Calculated properties

Pt adatom on free-standing 1L 1H-MoS₂ with one top-face S atom exchanged for O, where it lands from above / r2SCAN+rVV10 (remark: this method missed its lab check) / height above the mid-plane of the sheet: 2.76 Å
Li single atom + V_S(top) in free-standing 1H-WS₂ monolayer, at the transition state for passing through / r2SCAN+rVV10 (remark: the path crosses beside the opening) / height above the mid-plane of the sheet: -0.12 Å / Bader charge on the Li atom: 0.79 e / Hirshfeld magnetic moment of Li: 0.03 Bohr magnetons / total magnetic moment: 1 Bohr magnetons / nearest-neighbour Li–W distance: 2.17 Å / nearest-neighbour Li–S distance: 2.28 Å
one O atom on free-standing monolayer 1H-MoS2 with O in place of one S of the upper face, at the transition state for passing through / r2SCAN+rVV10 (remark: bonds of the sheet break open; changing places with one of the sheet's atoms may be far easier) / height above the sheet's mid-plane: -0.95 Å / O Bader charge: -0.95 e / magnetic moment in the PAW sphere of O: 0.00 μB / minimum interatomic distance d_min between guest oxygen and the sheet's molybdenum: 1.93 Å / displacement of the most displaced sheet atom: 0.76 Å / energy cost of deforming the sheet: 2.83 eV
single Cu atom on freestanding h-BN monolayer with a 21.8° tilt grain boundary of pentagon-heptagon (5-7) pairs containing B-B bonds, where it lands from below / r2SCAN+rVV10 (remark: this method missed its lab check) / height above the mid-plane of the sheet: -1.94 Å
single Fe atom on S-deficient freestanding monolayer 1T-SnS₂, one S atom removed from the top surface, where it lands from below / r2SCAN+rVV10 (remark: this method missed its lab check) / height above the mid-plane of the sheet: -1.99 Å
one Co atom on free-standing monolayer 1H-WS2 with O in place of one S of the upper face, at the transition state for passing through / r2SCAN+rVV10 / height above the mid-plane of the sheet: -0.03 Å / Bader charge on the Co atom: 0.27 e / Hirshfeld magnetic moment of Co: 0.61 Bohr magnetons / total magnetic moment: 1 Bohr magnetons / nearest-neighbour Co–W distance: 2.17 Å / nearest-neighbour Co–S distance: 2.37 Å
one Rh atom on free-standing monolayer 1H-WS2 with a vacancy of one W and three of its S neighbours (cut from the upper face), at the transition state for passing through / r2SCAN+rVV10 / height above the mid-plane of the sheet: -0.12 Å / Bader charge on the Rh atom: -0.06 e / Hirshfeld magnetic moment of Rh: 0.01 Bohr magnetons / total magnetic moment: 1 Bohr magnetons / nearest-neighbour Rh–S distance: 2.13 Å / nearest-neighbour Rh–W distance: 2.61 Å
single Cs atom on freestanding monolayer h-BN with one N vacancy, where it lands from below / r2SCAN+rVV10 (remark: this method missed its lab check) / height above the mid-plane of the sheet: -2.89 Å
single Zr atom on freestanding monolayer h-BN with one N vacancy, at the transition state for passing through / r2SCAN+rVV10 / height above the mid-plane of the sheet: 0.02 Å / Bader charge on the Zr atom: 1.76 e / Hirshfeld magnetic moment of Zr: 0.25 Bohr magnetons / total magnetic moment: 1 Bohr magnetons / nearest-neighbour Zr–N distance: 2.04 Å / nearest-neighbour Zr–B distance: 2.10 Å
single Al atom on freestanding h-BN monolayer with a 21.8° tilt grain boundary of pentagon-heptagon (5-7) pairs containing B-B bonds, where it lands from above / r2SCAN+rVV10 (remark: this method missed its lab check) / height above the mid-plane of the sheet: 2.24 Å
Sb adatom on free-standing 1L 1H-WS₂ with one top-face S atom exchanged for O, at the transition state for passing through / r2SCAN+rVV10 / height above the mid-plane of the sheet: -0.28 Å / Bader charge on the Sb atom: 0.64 e / Hirshfeld magnetic moment of Sb: 0.05 Bohr magnetons / total magnetic moment: 1 Bohr magnetons / nearest-neighbour Sb–S distance: 2.35 Å / nearest-neighbour Sb–W distance: 2.48 Å
one Pt atom on free-standing monolayer 1T-HfS2 with one S vacancy in the upper face, at the transition state for passing through / r2SCAN+rVV10 / height above the mid-plane of the sheet: 0.09 Å / Bader charge on the Pt atom: -0.97 e / Hirshfeld magnetic moment of Pt: 0.00 Bohr magnetons / total magnetic moment: 0 Bohr magnetons / nearest-neighbour Pt–Hf distance: 2.46 Å / ΔE_def(sheet): 1.34 eV
single In atom on S-deficient freestanding monolayer 1T-HfS₂, one S atom removed from the top surface, where it lands from above / r2SCAN+rVV10 (remark: this method missed its lab check) / height above the mid-plane of the sheet: 2.81 Å
Pt adatom on free-standing 1L 1H-TaS₂ with one top-face S atom exchanged for O, where it lands from below / rev-vdW-DF2 (remark: the same calculation in r2SCAN+rVV10 missed its lab check) / height above the mid-plane of the sheet: -1.61 Å
one Ir atom on free-standing monolayer 1H-WSe2 with two neighbouring Se vacancies in the upper face, where it lands from below / r2SCAN+rVV10 (remark: this method missed its lab check) / height above the mid-plane of the sheet: -2.67 Å
Zn adatom on free-standing 1H-WSe₂ monolayer with a W monovacancy, where it lands from above / r2SCAN+rVV10 (remark: this method missed its lab check) / height above the mid-plane of the sheet: 0.01 Å
Ga single atom + V_S(top) in free-standing 1H-NbS₂ monolayer, where it lands from below / rev-vdW-DF2 (remark: the same calculation in r2SCAN+rVV10 missed its lab check) / height above the mid-plane of the sheet: -3.37 Å
single Na atom on S-deficient freestanding monolayer 1T-HfS₂, one S atom removed from the top surface, at the transition state for passing through / r2SCAN+rVV10 / height above the mid-plane of the sheet: 1.54 Å / Bader charge on the Na atom: 0.87 e / nearest-neighbour Na–S distance: 2.81 Å / nearest-neighbour Na–Hf distance: 3.25 Å / ΔE_def(sheet): 3.39 eV
Zr adatom on free-standing 1L 1H-MoS₂ with one top-face S atom exchanged for O, at the transition state for passing through / r2SCAN+rVV10 / height above the mid-plane of the sheet: -0.82 Å / Bader charge on the Zr atom: 1.82 e / Hirshfeld magnetic moment of Zr: 0.00 Bohr magnetons / total magnetic moment: 0 Bohr magnetons / nearest-neighbour Zr–O distance: 2.03 Å / nearest-neighbour Zr–S distance: 2.36 Å
one Na atom on a free-standing trigonal-prismatic (1H) MoS₂ monolayer missing two adjacent S atoms from its upper face, where it lands from below / r2SCAN+rVV10 (remark: this method missed its lab check) / height above the mid-plane of the sheet: -3.61 Å
single Cu atom on freestanding monolayer 1H-WSe₂ with one W and three adjacent Se atoms removed from the upper face, where it lands from above / r2SCAN+rVV10 (remark: this method missed its lab check) / height above the mid-plane of the sheet: -0.13 Å
one Pd atom on free-standing monolayer InSe with one Se vacancy in the upper face, at the transition state for passing through / r2SCAN+rVV10 / height above the mid-plane of the sheet: -1.28 Å / Bader charge on the Pd atom: -0.23 e / Hirshfeld magnetic moment of Pd: 0.00 Bohr magnetons / total magnetic moment: 0 Bohr magnetons / nearest-neighbour Pd–In distance: 2.56 Å / nearest-neighbour Pd–Se distance: 2.65 Å
single Ga atom on S-deficient freestanding monolayer 1T-PtS₂, one S atom removed from the top surface, where it lands from below / r2SCAN+rVV10 (remark: this method missed its lab check) / height above the mid-plane of the sheet: -2.91 Å
Na single atom + V_S(top) in free-standing 1H-NbS₂ monolayer, where it lands from above / rev-vdW-DF2 (remark: the same calculation in r2SCAN+rVV10 missed its lab check) / height above the mid-plane of the sheet: 3.10 Å